Calculated properties

C1 O8 Si3 [No. 65] was studied in revPBE+D3(BJ) (remark: doubtful: it includes the strain energy of another functional's geometry), where its formation enthalpy equals -1.70 eV per atom. Se5 Te1 [No. 1] ([001] axis strained by -3%, remaining dimensions unchanged) was studied in DFT (PBEsol), where its theoretical band gap equals 0.35 eV. ordered RuGe0.5Si0.5 [No. 123] (at a pressure of 8 GPa) was studied in DFT (PBE), where its lattice constant a equals 2.951 Å, its cell length c equals 5.932 Å, its volumetric mass density equals 9.733 g cm⁻³ and its average nearest-neighbour interatomic distance equals 2.545 Å. Experiment gives unstrained LiBiO3 (Pccn) an optical gap of 1.8 eV (diffuse reflectance). lithium bismuthate (LiBiO3) [No. 167] (using the LiNbO3 cell parameters) was studied in HSE06 hybrid DFT, where its theoretical band gap equals 2.45 eV. CaLa3In4 [I4mm] was studied in SevenNet-0 (machine-learned potential) (remark: doubtful: it relaxed to a cell whose proportions differ from the given one's by over 8%), where its formation enthalpy equals -0.53 eV per atom. Within rev-vdW-DF2, HfMoPb2S4 [P-6m2] (+3% uniaxial strain along [1-100]) is found to have an average transverse strain of -0.796 %. Within revPBE, Ba2GaTaO6 [P4/mmm] (remark: doubtful: it includes the strain energy of another functional's geometry) is found to have a formation enthalpy of -2.62 eV per atom. Ag1 Mg1 N1 [No. 62] (+0.8% [100] uniaxial strain) was studied in DFT (PBEsol), where its distance from Mg to its farthest first-shell neighbor equals 2.226 Å and its average transverse strain equals -0.325 %. Within DFT (PBE), SnZrO3 [Pm-3m] is found to have a formation enthalpy of -2.32 eV per atom. Al1 Ga1 N1 P1 [No. 160] was studied in PET-OMat-S (machine-learned potential), where its single-crystal elastic constant C44 equals 53.68 GPa, its Poisson's ratio from the Hill-averaged bulk and shear moduli equals 0.268, its Vickers hardness predicted by an empirical model equals 8.105 GPa, its longitudinal wave velocity of the polycrystalline aggregate equals 6.773 km/s, its isotropic aggregate V_S equals 3.813 km/s and its Θ_D (elastic) equals 501.9 K. Within r2SCAN+rVV10, cubic cobalt hexafluorozirconate is found to have a formation enthalpy of -3.28 eV per atom. Within DFT (PBEsol), hafnium mononitride (HfN) [No. 194] (+1.2% [0001] uniaxial strain) is found to have an average DOS within approximately ±0.2 eV of the Fermi level of 0.265 states/eV per atom, an E(ε) − E(0) of 2.664 meV atom⁻¹ and an applied uniaxial stress (σ > 0 for tension) of 6.279 GPa. Within PBE+D3(BJ), Ba2LaCu3O7 [Pmmm] (+3% uniaxial strain along [001], other dimensions held) (remark: doubtful) is found to have an average DOS within approximately ±0.4 eV of the Fermi level of 0.352 states/eV per atom. cotunnite-type strontium hydride was studied in HSE06@PBE, where its theoretical direct gap E_g,dir equals 4.965 eV. Al2 Ga1 N4 Y1 [No. 47] was studied in r2SCAN meta-GGA, where its theoretical band gap equals 2.41 eV. Within DFT (PBEsol), Al2 F8 K1 Tl1 [No. 65] (+2% (001) biaxial strain) is found to have a lattice constant a of 7.322 Å, a lattice constant b of 7.322 Å, a cell length c of 6.204 Å, a volumetric mass density of 4.488 g cm⁻³, an average nearest-neighbour interatomic distance of 1.988 Å and a shortest bond length from K to its first coordination sphere of 2.910 Å. Measurements on unstrained CoFe (wairauite, Pm-3m) find a density of 8.2 g/cm³. Within DFT (PBE), B2 CoFe (-2% (001) biaxial strain) is found to have a volumetric mass density of 8.444 g cm⁻³, an average nearest-neighbour interatomic distance of 2.449 Å, a shortest bond length from Fe to its first coordination sphere of 2.449 Å, a distance from Fe to its farthest first-shell neighbor of 2.449 Å and a perpendicular strain ε_⊥ along the (001) normal of 2.447 %. Sr2MnGa3As4 [P2/m] was studied in DFT (PBE), where its maximum local spin moment equals 3.690 μ_B. Within r2SCAN meta-GGA, Al4 Cu15 [No. 123] (-1% (001) biaxial strain) is found to have a lattice constant a of 3.587 Å, a cell length c of 18.05 Å, a volumetric mass density of 7.588 g cm⁻³, an average nearest-neighbour interatomic distance of 2.505 Å, a shortest bond length from Cu to its first coordination sphere of 2.417 Å and a distance from Cu to its farthest first-shell neighbor of 2.586 Å. rhodium aluminide (RhAl) [No. 221] (using the RhIn cell parameters) was studied in DFT (PBEsol), where its B_0 equals 67 GPa. Mn1 Se4 Sr1 Ti1 [No. 74] (+1.5% (001) biaxial strain) was studied in DFT (PBEsol), where its distance from Ti to its farthest first-shell neighbor equals 2.658 Å and its perpendicular strain ε_⊥ along the (001) normal equals -1.492 %. In the lab, Cu2O (Pn-3m) shows a band gap of 2.1 eV (cuprite). Within GW (G₀W₀@PBE), cuprite copper(I) oxide is found to have a theoretical direct gap E_g,dir of 1.295 eV. MoReTe4 [P-6m2] was studied in rev-vdW-DF2, where its average volume per atom equals 25.5 A^3/atom. AlB7N8 [Cm] was studied in PBE+D3(BJ), where its average volume per atom equals 9.5 A^3/atom.